First-principles data

According to LAK ΔSCF on r²SCAN geometries, an O atom (neighbours Ga at 1.88 Å (which has 4 O), Zn at 2.01 Å (4 O), Zn at 2.02 Å (4 O), Zn at 2.14 Å (4 O)) in low-density amorphous InGaZnO4 (5.24 g/cm³) (defect-free, quenched sample 8) (remark: not checked against measurements; a learned potential made the glass) has an O 1s core-level binding energy shift relative to the O average in the defect-free film of 0.29 eV.